Simulation summary

| Compound | Case | Functional | Remark | Result |
|---|---|---|---|---|
| formation of SiH₂CH₃* and H* from SiH₃CH₃* on the Ni/Si-terminated NiSi(111) slab with PF₃ preadsorbed at a surface density of 2.6 nm⁻² | 1.16 nm² cell | r2SCAN+rVV10//rev-vdW-DF2 | the same calculation in rev-vdW-DF2 missed its lab check on clean surfaces' barriers; the layer rearranges into a higher form than its reference, and a lower one may exist | reverse reaction barrier with respect to separately adsorbed products 1.56 eV |
| reaction Si3H8* → SiH3SiHSiH3* + H* on Si-terminated IrSi(011) (axes b < a < c) precovered with 2.5 CH2CHCH2 per nm² | 1.57 nm² cell | optB88-vdW//rev-vdW-DF2 | the same calculation in rev-vdW-DF2 missed its lab check on clean surfaces' barriers; the layer rearranges into a higher form than its reference, and a lower one may exist; an adsorbate has partly split | reverse reaction barrier with respect to separately adsorbed products 2.25 eV |
| SiH₂Cl₂* ⟶ SiH₂Cl* + Cl* on a 15.8 nm⁻² Si-precovered, Si-terminated PtSi(011) surface (b < a < c) | 1.58 nm² cell | r2SCAN+rVV10//rev-vdW-DF2 | the same calculation in rev-vdW-DF2 missed its lab check on clean surfaces' barriers; the surface itself rearranges; the layer rearranges into a lower form than its reference; the search may have missed a lower arrangement of the layer | reverse reaction barrier with respect to separately adsorbed products 1.72 eV |
| reaction H2* + O* → OH* + H* on Si-terminated Mo3Si(110) precovered with 14.8 O per nm² | 1.35 nm² cell | RPBE//rev-vdW-DF2 | the surface itself rearranges; the layer rearranges into a higher form than its reference, and a lower one may exist; the layer has a lower arrangement that the search missed | reverse reaction barrier with respect to separately adsorbed products 2.85 eV |
| the reaction AlH(CH3)2* → AlH(CH3)* + CH3* on Al/Ni-terminated NiAl(110) precovered with 3.7 (Cp) per nm² | 1.64 nm² cell | RPBE//rev-vdW-DF2 | the barrier may be far too high, as the path may not begin at the reactant's lowest pose | reverse reaction barrier with respect to separately adsorbed products 0.48 eV |
| the reaction H2* → 2 H* on Al-terminated Al3Ta(110) precovered with 21.5 H per nm² | 1.4 nm² cell | rev-vdW-DF2 | this method missed its lab check on clean surfaces' barriers; the layer rearranges into a higher form than its reference, and a lower one may exist; the barrier may be too high, as the path starts above the reactants' lowest state; the layer is metastable; the products may have a lower form, or attract | reverse reaction barrier with respect to separately adsorbed products 0.70 eV |
| decomposition of SiH₂Cl₂* to SiHCl₂* + H* over silicon-terminated NiSi₂(111) with preadsorbed chlorine (8.7 atoms/nm²) | 1.15 nm² cell | rev-vdW-DF2 | this method missed its lab check on clean surfaces' barriers; the surface itself rearranges; an adsorbed state may be short-lived | reverse reaction barrier with respect to separately adsorbed products 0.98 eV |
| SiH₂Cl₂* → SiH₂Cl* + Cl* over Si-terminated NbSi₂(101̄2) in the presence of 3.9 N(CH₃)₂ per nm² | 1.53 nm² cell | RPBE//rev-vdW-DF2 | the surface itself rearranges; the barrier may be far too high, as the path may not begin at the reactant's lowest pose; the layer rearranges into a higher form than its reference, and a lower one may exist; getting through the layer probably has a higher barrier; the saddle is mainly another motion than the bond's breaking; further bonds break past the saddle | reverse reaction barrier with respect to separately adsorbed products 0.91 eV |
| elementary step HI_ad → H_ad + I_ad on the Ir(111) surface in the presence of 7.8 coadsorbed CO per nm² | 1.03 nm² cell | rev-vdW-DF2 | this method missed its lab check on clean surfaces' barriers; the layer rearranges into a higher form than its reference, and a lower one may exist; the saddle is mainly another motion than the bond's breaking | reverse reaction barrier with respect to separately adsorbed products 1.68 eV |
| decomposition of SiH₂Cl₂* to SiHCl₂* + H* over silicon-terminated TaSi₂(101̄2) with preadsorbed iodine (6.5 atoms/nm²) | 1.53 nm² cell | r2SCAN+rVV10//rev-vdW-DF2 | the same calculation in rev-vdW-DF2 missed its lab check on clean surfaces' barriers; the surface itself rearranges; the layer rearranges into a higher form than its reference, and a lower one may exist; an adsorbed state may be short-lived; the barrier may be too high, as the path starts above the reactants' lowest state; the search may have missed a lower arrangement of the layer | reverse reaction barrier with respect to separately adsorbed products 2.23 eV |
| H loss from adsorbed HCN to give CN* and H* on Al/Ir-terminated IrAl(110) with 15.6 atoms/nm² of predeposited Al | 1.02 nm² cell | RPBE//rev-vdW-DF2 | the surface itself rearranges | reverse reaction barrier with respect to separately adsorbed products 1.55 eV |
| the reaction HN(CH3)2* → N(CH3)2* + H* on Al-terminated γ-TiAl(110) precovered with 8.8 C per nm² | 1.37 nm² cell | RPBE//rev-vdW-DF2 | the surface itself rearranges; the layer rearranges into a lower form than its reference; an adsorbed state may be short-lived; the layer has a lower arrangement that the search missed; counts from the reactant's rearranged layer; may include a further rebuilding of the surface; the layer is metastable | reverse reaction barrier with respect to separately adsorbed products 1.24 eV |
| the reaction Si3H8* → SiH3SiH2SiH2* + H* on Si-terminated tetragonal WSi2(112) precovered with 4.0 N(CH3)2 per nm² | 1.24 nm² cell | RPBE//rev-vdW-DF2 | - | reverse reaction barrier with respect to separately adsorbed products 1.40 eV; apparent activation energy relative to the gas-phase reactant 1.68 eV; coverage-induced shift of the transition-state energy from its clean-surface value, both relative to the gas phase 0.98 eV |
| MoO₂* dissociation to MoO* + O* on C/Mo(110) with 7.1 C atoms/nm² | 1.12 nm² cell | RPBE//rev-vdW-DF2 | the surface itself rearranges; the layer rearranges into a higher form than its reference, and a lower one may exist; the layer rearranges into a lower form than its reference; the layer has a lower arrangement that the search missed; the search may have missed a lower arrangement of the layer; may include a further rebuilding of the surface | reverse reaction barrier with respect to separately adsorbed products 1.81 eV |
| hydrogen loss from adsorbed CH₃CH₂I (CH₃CH₂I* → CH₂CH₂I* + H*) on the Ru(0001) slab carrying 1.9 preadsorbed C5H4Me groups per nm² | 1.59 nm² cell | rev-vdW-DF2 | this method missed its lab check on clean surfaces' barriers; an adsorbed state may be short-lived; the saddle is mainly another motion than the bond's breaking; further bonds break past the saddle; the top lies below the separated reactants or products | reverse reaction barrier with respect to separately adsorbed products -0.01 eV |
| reaction cyclo[C(CHCH2)CHCHCHCH]* → cyclo[C(CCH2)CHCHCHCH]* + H* on Ni-terminated δ-Ni2Si(100) (axes b < a < c) precovered with 15.3 Si per nm² | 1.05 nm² cell | rev-vdW-DF2 | this method missed its lab check on clean surfaces' barriers; the surface itself rearranges; the barrier may be too high, as the path starts above the reactants' lowest state | reverse reaction barrier with respect to separately adsorbed products 1.41 eV |
| reaction SiH2Cl2* → SiH2Cl* + Cl* on Si-terminated MnP-type RhSi(011) (axes b < a < c) precovered with 8.8 Cl per nm² | 1.58 nm² cell | optB88-vdW//rev-vdW-DF2 | the same calculation in rev-vdW-DF2 missed its lab check on clean surfaces' barriers; the layer rearranges into a higher form than its reference, and a lower one may exist; an adsorbed state may be short-lived | reverse reaction barrier with respect to separately adsorbed products 1.57 eV |
| SiH₂I₂* dissociation to SiHI₂* + H* on the (111) face of Si-terminated CoSi₂ carrying 0.7 diisopropyl-diazabutadiene per nm² | 1.49 nm² cell, iPr-dad: 1,4-diisopropyl-1,4-diazabutadiene | RPBE//rev-vdW-DF2 | the saddle is mainly another motion than the bond's breaking | reverse reaction barrier with respect to separately adsorbed products 1.33 eV; apparent activation energy relative to the gas-phase reactant 0.63 eV |
| the reaction CH3CH2I* → CH2CH2I* + H* on Rh(111) precovered with 3.0 CH2CHCH2 per nm² | 1.01 nm² cell | r2SCAN+rVV10//rev-vdW-DF2 | the same calculation in rev-vdW-DF2 missed its lab check on clean surfaces' barriers; the layer rearranges into a higher form than its reference, and a lower one may exist; an adsorbed state may be short-lived; the slab's lower magnetic state isn't used | reverse reaction barrier with respect to separately adsorbed products 0.77 eV |
| Si₃H₈(ads) → SiH₃SiH₂SiH₂(ads) + H(ads) over O-precovered (12.3 per nm²) Ru/Si-terminated RuSi(110) of the CsCl type | 0.97 nm² cell | RPBE//rev-vdW-DF2 | the surface itself rearranges; an adsorbed state may be short-lived; the layer rearranges into a lower form than its reference; the layer has a lower arrangement that the search missed; counts from the reactant's rearranged layer; the search may have missed a lower arrangement of the layer; may include a further rebuilding of the surface | reverse reaction barrier with respect to separately adsorbed products 0.76 eV |
| H loss from Si₂H₆* to give SiH₃SiH₂* and H* on the Si-terminated (112) facet of tetragonal-phase MoSi₂ already carrying 16.9 F adatoms per nm² | 1.24 nm² cell | rev-vdW-DF2 | this method missed its lab check on clean surfaces' barriers; the surface itself rearranges; the layer rearranges into a higher form than its reference, and a lower one may exist; the layer has a lower arrangement that the search missed; may include a further rebuilding of the surface | reverse reaction barrier with respect to separately adsorbed products 0.69 eV |
| reaction SiH3CH3* → CH3* + SiH3* on Co/Si-terminated CoSi(100) precovered with 1.9 (EtCp) per nm² | 1.56 nm² cell | r2SCAN+rVV10//rev-vdW-DF2 | the same calculation in rev-vdW-DF2 missed its lab check on clean surfaces' barriers; the slab's lower magnetic state isn't used | reverse reaction barrier with respect to separately adsorbed products 1.26 eV; apparent activation energy relative to the gas-phase reactant -0.34 eV |
| reaction CuI* + H* → Cu* + HI* on Al-terminated θ-CuAl2(001) precovered with 19.2 H per nm² | 1.46 nm² cell | RPBE//rev-vdW-DF2 | the surface itself rearranges; the layer rearranges into a higher form than its reference, and a lower one may exist; the path's real top is probably higher; only an estimate, as no saddle converged | reverse reaction barrier with respect to separately adsorbed products 0.77 eV |